DFT results

wolframite-type GaNbO4(010) surface, 16.7 Å film by HISS+SOC (remark: doubtful: it includes the strain energy of another functional's geometry) → surface energy per unit area 1.29 J m⁻²
monoclinic Hf2Co4Ga3(001) surface in C2/m, 7.8 Å film by hybrid DFT (HSE06) (remark: doubtful: it includes the strain energy of another functional's geometry) → surface energy per unit area 1.49 J m⁻²
Sn2AsTe in R3m, (11-20) surface, 4.1 Å film by SCAN+rVV10 (remark: doubtful: it includes the strain energy of another functional's geometry) → surface energy per unit area 0.37 J m⁻²
monoclinic TiGeO4(100) surface in C2/m, 9.3 Å film by r2SCAN+D3(BJ) → surface energy per unit area 1.48 J m⁻²
Sc4Au2AgGa in R-3m, (11-20) surface, 9.5 Å film by DFT-PBEsol → surface energy per unit area 1.25 J m⁻²
triclinic Au2Cu13(100) surface in P-1, 10.7 Å film by AM05 (remark: doubtful: it includes the strain energy of another functional's geometry) → surface energy per unit area 2.14 J m⁻²
MgYCu2 in Fm-3m, (110) surface, 7.0 Å film by PET-OMat-S (machine-learned potential) → surface energy per unit area 1.00 J m⁻²
Ca4Mg in P-421c, (001) surface, 15.4 Å film by MEAM (force field) → surface energy per unit area 0.53 J m⁻²
tetragonal Sr3Co2O4Cl2(101) surface in I4/mmm, 3.8 Å film by DFT-PBEsol → surface energy per unit area 0.83 J m⁻²
Pd4BiAs3 in Imm2, (010) surface, 18.0 Å film by optB88-vdW (remark: doubtful: it includes the strain energy of another functional's geometry) → surface energy per unit area 1.11 J m⁻²
NaCl-type PuSb(001) surface, 9.2 Å film by SevenNet-l3i5 (machine-learned potential) → surface energy per unit area 0.38 J m⁻²
trigonal Sr2Ca4La(11-20) surface in P3m1, 9.7 Å film by r2SCAN+SOC (remark: doubtful: it includes the strain energy of another functional's geometry) → surface energy per unit area 0.50 J m⁻²